DFT results

ZnO(10-10) (wurtzite), fluorinated, 11.9 F per square nanometre, surface Zn atom (bonded to 3 F and O, and to Cl of the adsorbate; 1.3 Å below the adsorbate-free surface's top heavy atom) beside reacted AlMe2Cl (split into C2H6Al (on F, O and Zn) and Cl (on Zn)), surface coverage 0.75 nm⁻² by r²SCAN ΔSCF on r²SCAN+rVV10 geometries (remark: its lab check passed, but had no case like this; the surface is metastable, as it has a lower form; its calibration, in a metal, may not carry over; other products may be lower) => Zn 2p3/2 BE (vs. E_vac of the adsorbate-free surface, one-point calibration to experiment) 1028.48 eV